Simulation summary

Compound, Symmetry, Method, Volume per atom [Å3/atom]
MnFeBr4, "R-3m, No. 166", r2SCAN+U+rVV10, 26.2
HgCoAlO4, Imma, PBE, 11.1